Simulation summary

Crystal; Space group; System; Functional; Remark; Result
CuCl(s); F-43m; etch reaction CuCl(s) + PMe3(g) → CuCl(PMe3)(g); HSE06-D3(BJ)//r2SCAN+rVV10; only r2SCAN+rVV10 has a lab check's verdict; ΔE_overall per atom removed 0.22 eV
amorphous LaAlO3; -; reaction La-O + HBr → La-Br + H-O of one molecule with one La-O bond, at one 2.32 Å bond picked for a low product, with the attacked La bonded to 6 O, and the leaving O to 4 La at angles of 108°, 112° and 126° to the bond; r2SCAN+rVV10; "a learned potential made the glass; the molecule falls apart with no barrier; the attacked bond doesn't fully break"; theoretical product-state energy gap of the cell at the Gamma point 4.15 eV
F⁻-mediated splitting of GeH2(SiH3)-SiH3 (SiGe model cluster) at its Ge–Si bond under aqueous conditions; -; 1 M etchant, 4 more waters treated explicitly, direct channel with no intermediate adduct, distinct from the lowest-lying path found; ωB97M-V/SMD//B3LYP-D4; "this method missed its lab check; rough, as a constrained structure stands in for a saddle; ωB97M-V's barriers for Ge and SiGe are far above those from measured etch rates"; Δ‡G at 25 °C (greatest increase from the reactants or any preceding local minimum) 177.0 kJ mol⁻¹
ferroelectric Pca2_1 ZrO2(001) film sandwiched between W(110) electrodes under short-circuit conditions; -; 10 cation planes thick, bcc W strained to fit the film, abrupt single-domain model, polarization counted from cubic fluorite, at the interface that the polarization points away from; r2SCAN+rVV10; not checked against measurements; "distance between the film's outermost cation plane and the first electrode plane 2.80 Å; rumpling of the electrode's first atomic plane 0.24 Å; QTAIM charge per unit area on the closer half of the electrode 3.12 e/nm²; mean QTAIM charge of the outermost O atoms in the film -1.26 e; greatest out-of-plane protrusion of the film's O atoms past its interfacial cation layer 1.41 Å"
bare WZ ZnO (10-10) surface; -; "etch step *Zn + *OH + HBr(g) → *Zn-Br + H2O(g) (HBr turning OH into H2O; once the site has reacted with 1 HBr), 1.34 nm² surface cell"; r2SCAN+rVV10; -; ZPVE term in ΔE_r (sep. reactants → sep. products) 0.04 eV
baddeleyite-type hafnium(IV) oxide; -; selenium at the oxygen position, charge +3, spin 1/2, on the O site with 3 Hf at a mean 2.08 Å, about C1 symmetry, nucleus: Hf with 6 O at 2.00 to 2.30 Å and 1 Se at 2.55 Å, 2.55 Å from the atom with the most spin; HSE06; "this charge is never the stable one; the isotropic part lacks core polarization"; "isotropic component of the ¹⁷⁷Hf hyperfine tensor -8.02 MHz; ¹⁷⁷Hf dipolar HFC A_dip (A∥ = A_iso + 2A_dip) 0.73 MHz"
(001)Si/SiO2 structure; -; "Si atom (bonded to 1 H at 1.45 Å, 1 O at 1.66 Å and 2 Si at 2.34 to 2.36 Å; bonded to the added H; 0.7 Å into the Si from the interface) at a regular Si-Si bond with added 2 H (charge 0; 1.2 Å into the amorphous SiO2 from the interface) in a stack"; r2SCAN ΔSCF on HSE06 geometries; "atoms' shifts narrowly missed their lab check; one small model of the interface; the frozen core made Si's shifts 12% too large in test molecules"; Si 2p core-level shift relative to the mean binding energy inside defect-free Si 0.97 eV
glassy Ga2O3; -; reaction Ga-O + HF → Ga-F + H-O of one molecule with one Ga-O bond, single typical site: bond length 1.84 Å, Ga under attack with 5 O neighbors, departing O with 3 Ga neighbors and angles to the bond of 99° and 129°; rev-vdW-DF2 on r2SCAN+rVV10 geometries; "the same calculation in r2SCAN+rVV10 missed its lab check on reaction energies; a learned potential made the glass; other bonds change too; the search is unsure in glasses with a metal; the attacked bond doesn't fully break"; Δ_rE relative to the infinitely separated molecule and glass, negative if exoergic -0.35 eV
amorphous 2:1:3 indium-gallium-zinc oxide; -; O atom (neighbours Ga at 1.85 Å (which has 4 O), In at 2.19 Å (6 O), In at 2.24 Å (6 O), In at 2.39 Å (6 O)), defect-free, melt-quenched sample 1, broadened by 1 eV, energy scale aligned to the experimental peak of ZnO; r2SCAN with a full core hole; "such values missed their lab check; a learned potential made the glass"; "O K-edge absorption threshold (taken at a cross-section of 0.25 Mb) 532.24 eV; O K-edge XAS intensity-weighted average energy (IWAE, 528–548 eV) 538.18 eV; energy of the 1st of 2 peaks in the oxygen K-edge X-ray absorption spectrum 534.0 eV; hν at the 2nd of 2 O K-edge absorption maxima 537.6 eV"
wurtzite AlN; P63mc; Ge on Al's site next to a vacancy of Al, charge -1, spin 1/2, about Cs symmetry, nucleus: N with 4 Al at 1.89 to 1.91 Å, 2.87 Å from the atom with the most spin; r2SCAN on HSE06 geometries; in a test radical the isotropic part was over 25% off the all-electron value; "¹⁴N isotropic hyperfine coupling constant 4.83 MHz; axial part b of the ¹⁴N hyperfine interaction (A∥ = a_iso + 2b) 2.21 MHz"
carborundum; P63mc; Cu interstitial at the (6,2) double Shockley stacking fault on the (0001) plane, 4H polytype, Zhdanov stacking sequence running towards the silicon face, in the +1 charge state; r2SCAN (VASP); "not checked against measurements; the roomier sites of the hexagonal layers at the fault's edges weren't tried; uncertain by about 0.01 eV from the potential step across the fault"; guest–fault segregation energy from the favourable side of the polar fault, lowest site near its centre, negative if bound 0.009 eV
amorphous In-Ga-Zn oxide (In:Ga:Zn = 2:1:2); -; "O atom (bonded to 3 In and 1 Zn; 3.51 Å from the defect) at an O vacancy holding two H (charge +2; as one H on metal and a hydroxyl; the missing O was bonded to 3 In and 1 Zn; nearest metals Zn at 1.9 Å, In at 2.1 Å, In at 2.2 Å, Ga at 3.7 Å and In at 3.8 Å)"; HSE06 on r2SCAN geometries; "such values missed their lab check; a learned potential made the glass"; ¹⁷O NMR quadrupolar coupling parameter C_Q -2.74 MHz